When orthorhombic Sc3Zr3Al2 (Pmmm, No. 47) is calculated with DFT-r2SCAN, the magnetization M is 0.00 μ_B/atom.
When Zr2CuBi3 (P-4m2) is calculated with DFT-r2SCAN, the bulk modulus B0 is 85 GPa.
We ran r²SCAN+rVV10 on tetragonal Cd2PoSe (P-4m2, No. 115) and found that its electron eff. mass (ab plane) is 0.030 mₑ and its electron m* (∥ c) is 0.047 mₑ.
When orthorhombic TaNb6Mo5 (Cmmm, No. 65) is calculated with DFT-r2SCAN, the bandwidth of hyperbolic dispersion is 0.00 eV and the average interband ε₂ between 800 and 2500 nm is 39.